Relaxed structures from a DFT study of V on Si's site at the Si core of the 90° Shockley partial in SiC (F-43m)

They can include metastable forms and reference structures, such as a clean host or a free molecule. Learned potentials proposed many of the starting structures, and made any amorphous part.

The defect in the dipole's cell (C288Si287V, charge +1), relaxed in r2SCAN:
576
Lattice="15.0888 -15.1411 0.0158 16.9147 15.1411 -0.0209 0 0 12.3218" pbc="T T T"
C 8.443 -7.882 0.016
C 13.823 -7.882 0.007
Si 15.608 -7.254 0.006
C 15.644 -5.363 0.007
C 20.928 -5.383 0.007
Si 22.7 -4.785 0.024
Si 6.602 -4.701 0.01
Si 12.09 -4.717 0.003
Si 17.432 -4.734 0.004
C 22.753 -2.901 0.025
C 27.846 -2.916 0.006
C 6.53 -2.802 0.003
C 12.192 -2.821 0.002
C 17.537 -2.845 0.002
Si 2.878 -2.197 0.007
Si 14.034 -2.198 0.004
C 2.635 -0.307 0.015
C 14.288 -0.313 0.005
Si 6.047 0.374 0.023
C 16.276 2.212 0
C 27.269 2.158 0.004
C 11.064 2.345 -0.001
Si 18.08 2.843 -0.004
Si 29.043 2.83 -0.009
Si 12.826 2.901 0.004
C 18.153 4.734 0.001
C 23.549 4.682 0.028
C 12.867 4.765 0.008
Si 25.351 5.329 0.004
Si 9.349 5.396 -0.005
Si 14.632 5.38 0.005
Si 19.951 5.354 0.005
C 9.341 7.245 0
C 14.637 7.256 0.007
C 19.967 7.254 0.002
Si 11.107 7.856 0.022
Si 16.402 7.889 0
Si 21.756 7.885 0.006
C 11.082 9.717 0.048
C 16.365 9.776 -0.005
C 21.733 9.79 -0.005
Si 12.828 10.357 0.006
Si 18.129 10.409 -0.008
C 18.035 12.3 -0.018
Si 10.907 0.5 0.128
Si 23.544 2.755 0.065
Si 24.523 -2.323 0.171
C 25.057 -0.499 0.606
Si 8.804 0.508 1.229
C 26.591 -0.493 1.315
C 13.054 -12.935 1.543
Si 14.814 -12.295 1.546
C 14.739 -10.406 1.546
C 20.032 -10.365 1.53
Si 16.505 -9.77 1.545
C 11.13 -7.886 1.547
C 16.492 -7.884 1.545
C 21.777 -7.88 1.54
Si 12.93 -7.254 1.548
Si 18.262 -7.25 1.544
C 12.966 -5.351 1.549
C 18.292 -5.369 1.545
C 7.551 -5.298 1.547
Si 20.067 -4.753 1.547
Si 9.371 -4.672 1.516
Si 14.772 -4.73 1.548
C 20.149 -2.87 1.541
C 14.877 -2.836 1.55
C 9.418 -2.745 1.465
Si 11.339 -2.156 1.532
Si 16.697 -2.204 1.541
C 22.17 -0.382 1.49
C 16.933 -0.318 1.528
Si 18.761 0.311 1.5
Si 30.175 0.313 1.506
C 3.261 2.23 1.528
C 13.645 2.221 1.543
C 18.959 2.199 1.529
C 8.452 2.322 1.487
Si 20.795 2.804 1.534
Si 4.978 2.911 1.519
Si 15.427 2.851 1.542
Si 10.205 2.954 1.537
C 15.495 4.737 1.544
C 20.846 4.709 1.543
C 26.244 4.666 1.538
C 10.222 4.798 1.543
Si 6.695 5.408 1.515
Si 11.993 5.385 1.548
Si 17.276 5.369 1.542
C 17.291 7.26 1.541
C 22.667 7.252 1.548
Si 13.75 7.875 1.548
Si 19.072 7.89 1.54
C 13.715 9.751 1.548
C 19.042 9.787 1.534
Si 15.464 10.396 1.536
Si 20.821 10.428 1.534
C 15.372 12.282 1.521
Si 17.11 12.93 1.52
C 16.893 14.822 1.509
Si 11.131 -9.805 1.551
Si 23.547 -7.289 1.553
Si 7.545 -7.235 1.559
C 23.543 -5.444 1.561
Si 25.292 -4.836 1.626
C 3.827 -2.814 1.552
Si 21.924 -2.272 1.555
Si 26.965 -2.328 1.554
Si 5.61 -2.147 1.565
C 5.33 -0.258 1.604
C 11.742 -0.296 1.587
Si 3.475 0.346 1.557
Si 13.496 0.331 1.558
Si 26.269 2.726 1.551
Si 22.654 5.327 1.567
C 11.99 7.245 1.558
C 25.263 -2.994 1.715
C 24.384 2.107 1.656
Si 23.919 0.232 1.869
C 9.109 -0.279 2.926
Si 8.602 -2.11 3.032
C 29.28 -0.336 3.006
Si 21.34 0.268 3.02
Si 27.402 0.265 2.961
Si 7.575 2.957 3.027
C 7.58 4.806 3.048
C 15.714 -12.926 3.084
Si 17.461 -12.284 3.088
C 12.051 -10.422 3.087
C 17.395 -10.401 3.085
Si 13.833 -9.782 3.086
Si 19.147 -9.757 3.081
C 8.442 -7.885 3.096
C 13.823 -7.886 3.086
C 19.132 -7.887 3.083
Si 15.608 -7.256 3.085
Si 20.895 -7.271 3.083
Si 10.237 -7.235 3.086
C 15.645 -5.365 3.086
C 20.904 -5.416 3.087
C 10.258 -5.306 3.076
Si 22.67 -4.844 3.094
Si 12.081 -4.706 3.09
Si 17.432 -4.735 3.085
Si 6.652 -4.642 3.092
C 22.676 -3.019 3.09
C 27.849 -2.902 3.101
C 12.164 -2.804 3.1
C 17.534 -2.848 3.083
C 6.648 -2.667 3.089
Si 2.864 -2.2 3.084
Si 14.025 -2.192 3.093
Si 19.325 -2.224 3.079
C 2.621 -0.308 3.077
C 14.29 -0.307 3.111
C 19.544 -0.336 3.058
Si 0.819 0.324 3.064
Si 16.103 0.324 3.086
Si 10.876 0.35 3.104
C 11.018 2.239 3.066
C 16.284 2.212 3.079
C 21.657 2.156 3.097
C 27.244 2.164 3.063
C 5.823 2.353 3.065
Si 18.087 2.841 3.074
Si 29.032 2.819 3.058
Si 12.794 2.858 3.081
C 12.848 4.737 3.086
C 18.159 4.735 3.079
C 23.546 4.681 3.128
Si 25.352 5.326 3.086
Si 9.343 5.405 3.078
Si 14.621 5.365 3.084
Si 19.957 5.357 3.082
C 14.63 7.245 3.086
C 9.339 7.255 3.085
C 19.977 7.264 3.079
Si 11.109 7.851 3.104
Si 16.397 7.883 3.081
Si 21.771 7.903 3.084
C 11.091 9.701 3.13
C 16.36 9.77 3.076
C 21.763 9.829 3.074
Si 12.828 10.36 3.094
Si 18.124 10.405 3.072
C 18.026 12.295 3.061
Si 14.465 12.917 3.053
Si 6.011 0.503 3.206
Si 23.533 2.756 3.185
Si 24.357 -2.347 3.268
C 23.843 -0.513 3.732
Si 8.103 0.515 4.254
C 22.304 -0.502 4.405
C 26.734 -0.38 4.546
C 13.038 -12.938 4.619
Si 14.806 -12.3 4.624
C 14.734 -10.409 4.627
C 20.029 -10.363 4.629
Si 11.149 -9.782 4.629
Si 16.502 -9.773 4.625
C 11.14 -7.873 4.625
C 16.489 -7.887 4.626
C 21.778 -7.878 4.624
Si 18.258 -7.254 4.624
Si 23.547 -7.28 4.639
Si 7.543 -7.236 4.636
Si 12.935 -7.248 4.626
C 12.971 -5.35 4.626
C 18.287 -5.376 4.626
C 23.545 -5.427 4.646
C 7.549 -5.302 4.632
Si 20.061 -4.767 4.626
Si 9.364 -4.668 4.627
Si 14.775 -4.729 4.627
C 20.135 -2.894 4.623
C 3.806 -2.833 4.619
C 14.882 -2.839 4.628
C 9.402 -2.736 4.627
Si 21.907 -2.329 4.613
Si 26.96 -2.272 4.631
Si 16.697 -2.205 4.624
Si 5.571 -2.149 4.621
C 16.932 -0.319 4.624
Si 3.411 0.335 4.634
Si 18.74 0.314 4.605
Si 30.151 0.309 4.566
C 3.252 2.229 4.616
C 13.637 2.222 4.624
C 18.947 2.204 4.618
C 8.439 2.322 4.552
Si 15.425 2.848 4.619
Si 20.775 2.818 4.621
Si 26.339 2.806 4.636
Si 4.973 2.913 4.615
Si 10.196 2.907 4.601
C 15.494 4.735 4.623
C 20.839 4.719 4.627
C 26.28 4.711 4.621
C 10.216 4.769 4.612
Si 22.647 5.338 4.648
Si 6.696 5.407 4.596
Si 11.986 5.374 4.628
Si 17.276 5.365 4.62
C 11.987 7.237 4.64
C 17.289 7.255 4.62
C 22.664 7.258 4.629
Si 13.749 7.869 4.628
Si 19.07 7.885 4.619
C 13.716 9.742 4.627
C 19.036 9.779 4.612
Si 15.462 10.396 4.615
Si 20.813 10.418 4.611
C 15.369 12.286 4.6
Si 17.108 12.931 4.598
C 16.887 14.824 4.577
Si 25.301 -4.824 4.684
C 25.278 -2.973 4.74
Si 11.297 -2.155 4.656
C 5.156 -0.284 4.663
C 11.585 -0.271 4.699
Si 13.441 0.341 4.651
C 24.558 2.141 4.741
Si 24.988 0.259 4.953
C 7.807 -0.287 5.954
Si 21.512 0.259 6.049
Si 8.314 -2.142 6.094
C 19.631 -0.339 6.104
C 29.362 -0.339 6.123
Si 27.567 0.263 6.08
C 21.689 2.157 6.138
C 5.873 2.256 6.137
Si 7.584 2.942 6.095
C 7.578 4.793 6.129
Si 9.345 5.393 6.148
C 18.029 12.297 6.142
Si 14.47 12.908 6.141
C 15.707 -12.927 6.166
Si 17.452 -12.283 6.165
C 12.054 -10.415 6.17
C 17.394 -10.397 6.166
Si 13.836 -9.778 6.169
Si 19.146 -9.741 6.161
C 8.443 -7.882 6.177
C 13.823 -7.882 6.168
C 19.138 -7.87 6.165
Si 15.608 -7.254 6.167
Si 20.907 -7.255 6.165
Si 10.24 -7.243 6.166
C 15.645 -5.363 6.168
C 20.928 -5.383 6.17
C 10.27 -5.326 6.155
Si 22.701 -4.786 6.185
Si 6.598 -4.701 6.169
Si 12.089 -4.715 6.167
Si 17.433 -4.734 6.166
C 22.753 -2.901 6.186
C 27.846 -2.916 6.167
C 6.521 -2.807 6.161
C 12.189 -2.82 6.17
C 17.537 -2.845 6.164
Si 2.869 -2.199 6.165
Si 14.031 -2.198 6.169
Si 19.337 -2.222 6.155
C 2.609 -0.311 6.18
C 14.283 -0.313 6.174
Si 0.804 0.322 6.157
Si 16.09 0.324 6.158
Si 6.035 0.362 6.154
C 16.276 2.211 6.162
C 27.268 2.158 6.165
C 11.072 2.348 6.156
Si 18.08 2.842 6.157
Si 23.544 2.755 6.226
Si 29.043 2.83 6.153
Si 12.828 2.902 6.162
C 18.153 4.733 6.162
C 23.549 4.682 6.189
C 12.868 4.766 6.168
Si 25.351 5.329 6.164
Si 14.632 5.38 6.164
Si 19.95 5.353 6.166
C 9.34 7.244 6.159
C 14.636 7.256 6.167
C 19.966 7.252 6.162
Si 11.105 7.855 6.181
Si 16.401 7.888 6.16
Si 21.755 7.884 6.166
C 11.082 9.716 6.209
C 16.363 9.774 6.156
C 21.73 9.787 6.155
Si 12.828 10.357 6.166
Si 18.126 10.407 6.151
Si 24.523 -2.323 6.331
Si 10.918 0.503 6.289
C 25.057 -0.5 6.767
Si 8.806 0.516 7.281
C 26.591 -0.493 7.476
C 9.397 -2.728 7.619
C 8.456 2.323 7.613
C 13.053 -12.935 7.705
Si 14.813 -12.295 7.708
C 14.738 -10.406 7.708
C 20.032 -10.369 7.691
Si 11.131 -9.805 7.712
Si 16.505 -9.77 7.707
C 11.13 -7.886 7.709
C 16.492 -7.885 7.707
C 21.779 -7.888 7.704
Si 12.93 -7.254 7.709
Si 18.261 -7.25 7.706
Si 23.547 -7.292 7.713
Si 7.544 -7.237 7.718
C 12.966 -5.352 7.711
C 18.292 -5.37 7.706
C 23.543 -5.446 7.721
C 7.547 -5.301 7.706
Si 20.067 -4.754 7.709
Si 9.363 -4.667 7.673
Si 14.772 -4.73 7.709
C 20.149 -2.87 7.703
C 3.82 -2.818 7.711
C 14.878 -2.837 7.712
Si 21.924 -2.273 7.716
Si 26.965 -2.329 7.715
Si 5.6 -2.158 7.714
Si 11.329 -2.151 7.695
Si 16.697 -2.205 7.703
C 22.171 -0.382 7.651
C 5.312 -0.269 7.738
C 16.934 -0.318 7.69
Si 3.461 0.343 7.707
Si 13.489 0.334 7.729
Si 18.761 0.311 7.661
Si 30.173 0.312 7.67
C 3.258 2.228 7.686
C 13.645 2.222 7.705
C 18.959 2.199 7.691
Si 26.269 2.726 7.712
Si 20.795 2.803 7.695
Si 4.974 2.906 7.661
Si 15.427 2.851 7.703
Si 10.205 2.959 7.681
C 15.495 4.737 7.704
C 20.846 4.708 7.704
C 26.244 4.666 7.699
C 10.221 4.801 7.7
Si 22.654 5.326 7.728
Si 6.698 5.397 7.671
Si 11.993 5.387 7.706
Si 17.276 5.368 7.702
C 11.99 7.246 7.718
C 17.29 7.259 7.702
C 22.666 7.251 7.709
Si 13.75 7.876 7.708
Si 19.07 7.889 7.7
C 13.714 9.751 7.71
C 19.039 9.785 7.695
Si 15.463 10.396 7.696
Si 20.817 10.424 7.693
C 15.371 12.281 7.683
Si 17.109 12.93 7.681
C 16.889 14.821 7.675
Si 25.292 -4.837 7.787
C 11.723 -0.288 7.766
C 24.384 2.107 7.817
C 25.263 -2.994 7.876
Si 23.92 0.232 8.03
C 9.028 -0.271 9.013
Si 27.401 0.265 9.123
C 15.717 -12.926 9.247
Si 17.463 -12.284 9.247
C 12.051 -10.422 9.249
C 17.396 -10.402 9.246
Si 13.833 -9.782 9.247
Si 19.149 -9.76 9.241
C 13.823 -7.887 9.247
C 19.133 -7.89 9.245
Si 15.608 -7.256 9.247
Si 20.896 -7.275 9.244
Si 10.236 -7.234 9.246
C 15.645 -5.366 9.247
C 20.904 -5.419 9.248
C 10.255 -5.301 9.234
Si 12.081 -4.705 9.249
Si 17.432 -4.735 9.246
C 17.534 -2.848 9.243
C 6.636 -2.681 9.245
Si 2.867 -2.2 9.244
Si 19.326 -2.224 9.24
Si 8.565 -2.128 9.193
C 2.63 -0.307 9.241
C 19.545 -0.336 9.219
C 29.279 -0.336 9.169
Si 0.822 0.324 9.227
Si 16.104 0.324 9.248
Si 21.34 0.268 9.18
C 16.283 2.212 9.241
C 27.244 2.163 9.224
C 5.826 2.343 9.213
C 11.014 2.258 9.225
Si 18.087 2.841 9.236
Si 29.032 2.819 9.219
Si 7.578 2.924 9.154
Si 12.798 2.866 9.238
C 12.849 4.742 9.246
C 18.158 4.735 9.24
C 7.587 4.782 9.212
Si 25.352 5.325 9.247
Si 9.347 5.402 9.236
Si 14.623 5.368 9.244
Si 19.956 5.356 9.243
C 14.63 7.247 9.247
C 9.338 7.252 9.245
C 19.976 7.263 9.24
Si 16.398 7.884 9.242
Si 21.77 7.9 9.245
C 16.361 9.771 9.237
C 21.76 9.826 9.234
Si 18.124 10.406 9.233
C 18.028 12.296 9.223
Si 14.465 12.917 9.215
C 8.442 -7.885 9.256
Si 22.67 -4.846 9.254
Si 6.647 -4.653 9.251
C 22.676 -3.02 9.251
C 27.849 -2.902 9.263
C 12.161 -2.804 9.259
Si 14.024 -2.192 9.254
C 14.29 -0.308 9.274
Si 10.848 0.381 9.271
Si 6 0.493 9.29
C 21.658 2.156 9.258
Si 23.533 2.756 9.346
C 23.546 4.681 9.289
Si 11.109 7.85 9.264
C 11.091 9.7 9.291
Si 12.827 10.36 9.255
Si 24.357 -2.347 9.429
C 23.843 -0.514 9.893
V 8.136 0.5 10.488
C 22.304 -0.503 10.566
C 26.734 -0.38 10.707
Si 30.153 0.31 10.728
C 8.457 2.35 10.732
C 16.892 14.824 10.74
C 13.039 -12.938 10.781
Si 14.808 -12.3 10.785
C 14.735 -10.409 10.788
C 20.034 -10.368 10.788
Si 11.149 -9.782 10.789
Si 16.503 -9.773 10.786
C 11.14 -7.873 10.784
C 16.489 -7.888 10.787
C 21.781 -7.885 10.784
Si 18.258 -7.255 10.784
Si 23.548 -7.282 10.801
Si 7.543 -7.238 10.797
Si 12.935 -7.249 10.786
C 12.971 -5.351 10.784
C 18.287 -5.377 10.786
C 23.545 -5.429 10.807
C 7.549 -5.303 10.792
Si 20.061 -4.767 10.786
Si 25.301 -4.825 10.846
Si 9.364 -4.671 10.787
Si 14.775 -4.73 10.786
C 20.135 -2.894 10.783
C 3.814 -2.826 10.781
C 14.884 -2.841 10.787
C 9.397 -2.73 10.786
Si 21.907 -2.329 10.773
Si 26.96 -2.272 10.792
Si 5.584 -2.158 10.781
Si 11.296 -2.156 10.812
Si 16.699 -2.205 10.784
C 5.22 -0.275 10.811
C 16.935 -0.319 10.783
Si 3.434 0.341 10.789
Si 13.439 0.342 10.809
Si 18.741 0.314 10.765
C 3.262 2.229 10.775
C 13.632 2.224 10.784
C 18.947 2.204 10.779
Si 15.425 2.849 10.78
Si 20.775 2.818 10.782
Si 26.339 2.806 10.797
Si 4.981 2.909 10.775
Si 10.222 2.93 10.767
C 15.493 4.736 10.784
C 20.839 4.719 10.788
C 26.279 4.711 10.782
C 10.222 4.782 10.775
Si 22.647 5.338 10.81
Si 6.701 5.398 10.758
Si 11.994 5.381 10.79
Si 17.276 5.366 10.781
C 11.989 7.241 10.801
C 17.29 7.257 10.781
C 22.664 7.258 10.79
Si 13.751 7.871 10.789
Si 19.071 7.886 10.78
C 13.718 9.744 10.789
C 19.039 9.782 10.773
Si 15.463 10.398 10.776
Si 20.816 10.42 10.773
C 15.371 12.287 10.761
Si 17.111 12.932 10.76
C 25.278 -2.974 10.901
C 11.567 -0.268 10.852
C 24.557 2.141 10.902
Si 24.988 0.259 11.114
C 7.829 -0.316 12.241
Si 21.513 0.259 12.21
Si 27.567 0.264 12.24
C 15.713 -12.926 12.326
Si 17.458 -12.283 12.328
C 12.054 -10.414 12.331
C 17.397 -10.398 12.326
Si 13.836 -9.778 12.33
Si 19.148 -9.742 12.322
C 19.139 -7.871 12.324
Si 20.907 -7.254 12.324
Si 10.241 -7.244 12.326
C 10.271 -5.329 12.315
Si 8.336 -2.164 12.289
Si 19.337 -2.221 12.315
C 19.632 -0.339 12.265
C 29.362 -0.339 12.283
Si 0.816 0.323 12.315
Si 16.092 0.324 12.315
C 21.689 2.157 12.299
C 5.881 2.262 12.305
Si 7.589 2.945 12.298
C 7.583 4.793 12.297
Si 14.471 12.908 12.302
